Calculated properties

formula & system & functional & remark & segregation energy from a substitutional site in bulk Cu (negative if bound) [eV] \\
\hline
antimony at the Σ13 (320)[001] symmetric tilt boundary of face-centered cubic Cu & Cu substitutional site, 1.7 Å off the boundary plane, 1 solute/0.69 nm² & DFT-r2SCAN & this method missed its lab check & -0.52 \\
Hf at the Cu(111)/TiN(111) coincidence interface with Ti-terminated TiN & solute at an Cu site, 1.1 Å from the interface plane, 0.66 nm² of interface per solute atom, matching 4:3 surface unit cells, rotated 30°, TiN at -2.4% and -2.4% strain & DFT-r2SCAN & not checked against measurements; an idealized interface, with no sites tried inside the TiN & 0.28 \\